Computed values

Sr₂Ag₁₇ (space group R3̄m) / r2SCAN / average atomic basin volume of strontium from Bader analysis 19.9 Å³ / average atomic basin volume of silver from Bader analysis 20.0 Å³
NaMo₂(PO₄)₃ (space group C2) / HSE06 / computed VBM–CBM gap 1.89 eV
Tl₂AgPSe₄ (space group I4̄) / r²SCAN+rVV10 shifted to the HSE06 gap / computed absorption onset relative to the band gap 0.03 eV / lowest photon energy with direct absorption coefficient α_dir ≥ 10 μm⁻¹ 2.30 eV / coefficient of direct absorption for 589 nm light 5.2 per μm / maximum theoretical PV efficiency for a 0.5-micrometer-thick absorber (direct absorption only) 26.4 %
Y₃Pt₂ (space group P4/mbm) / r2SCAN / interband part of Im ε(ω) at a photon energy of 3 eV 8.9 / interband part of Im ε(ω) at a photon energy of 5 eV 7.5
La₂Ni₃RuGe₄ (space group P4̄m2) / r2SCAN / V/N 17.4 A^3/atom
Ba3Bi2WO9 (space group P-3c1) / r²SCAN shifted to the HSE06 gap / RI (long-wavelength limit) 2.31 / ε∞ 5.32 / RI at 589 nm 2.45 / long-wavelength Δn 0.022 / birefringence (λ = 589 nm) 0.001 / V-number 10
Nb₂VRu (space group P4/mmm) / r2SCAN / D(EF) 0.56 per eV per atom
LaSn₂Ge (space group P4/mmm) / r2SCAN / V/N 25.7 A^3/atom